{"compound": "zinc-blende Si0.5Ge0.5", "system": "vacancy-phosphorus pair (Va_Si–P_Ge), an ordered alloy, charge -1, spin 1, about C3v symmetry, nucleus: Si with 4 Ge at 2.40 to 2.43 Å, 2.43 Å from the atom with the most spin, mean of 6 alike", "method": "HSE06", "remark": "the ground state is unsure; the isotropic part lacks core polarization", "weakest principal silicon-29 hyperfine coupling [MHz]": -13.0, "²⁹Si principal hyperfine coupling constant (intermediate in magnitude) [MHz]": -14.0, "²⁹Si HF tensor principal value A_ii (largest in magnitude) [MHz]": -23.2}
{"compound": "4H-SiC", "space_group": "P63mc", "system": "interstitial Si, 4H polytype, charge -1, spin 1/2, about C1 symmetry, nucleus: Si with 4 C at 1.88 to 1.92 Å, 2.91 Å from the atom with the most spin", "method": "HSE06", "remark": "this charge is never the stable one; the isotropic part lacks core polarization", "weakest principal silicon-29 hyperfine coupling [MHz]": -2.01, "²⁹Si principal hyperfine coupling constant (intermediate in magnitude) [MHz]": -2.27, "²⁹Si HF tensor principal value A_ii (largest in magnitude) [MHz]": -5.83}
{"compound": "diamond cubic elemental silicon", "system": "zinc-boron pair (Zn_Si–B_Si), charge 0, spin 1/2, about Cs symmetry, nucleus: Si with 4 Si at 2.36 to 2.37 Å, 3.81 Å from the atom with the most spin, mean of 2 alike, the lower in isotropic coupling's size of 2 such", "method": "HSE06", "remark": "the ground state is unsure; probably depends on the cell's size; the isotropic part lacks core polarization", "weakest principal silicon-29 hyperfine coupling [MHz]": -3.19, "²⁹Si principal hyperfine coupling constant (intermediate in magnitude) [MHz]": -3.32, "²⁹Si HF tensor principal value A_ii (largest in magnitude) [MHz]": -12.5}
{"compound": "alpha-quartz silicon(IV) oxide", "space_group": "P3_221", "system": "nitrogen-boron pair (N_O–B_Si), charge -1, spin 1/2, about C1 symmetry, nucleus: Si with 4 O at 1.58 to 1.63 Å, 3.71 Å from the atom with the most spin", "method": "HSE06", "remark": "the isotropic part lacks core polarization", "weakest principal silicon-29 hyperfine coupling [MHz]": -1.77, "²⁹Si principal hyperfine coupling constant (intermediate in magnitude) [MHz]": -2.17, "²⁹Si HF tensor principal value A_ii (largest in magnitude) [MHz]": -3.58}
{"compound": "beta-Si3N4", "space_group": "P63/m", "system": "P on N's site, charge -1, spin 1/2, on the N site with 3 Si at a mean 1.74 Å, about C1 symmetry, nucleus: Si with 4 N at 1.71 to 1.73 Å, 4.77 Å from the atom with the most spin", "method": "HSE06", "remark": "this charge is never the stable one; the isotropic part lacks core polarization", "weakest principal silicon-29 hyperfine coupling [MHz]": -68.5, "²⁹Si principal hyperfine coupling constant (intermediate in magnitude) [MHz]": -68.7, "²⁹Si HF tensor principal value A_ii (largest in magnitude) [MHz]": -78.9}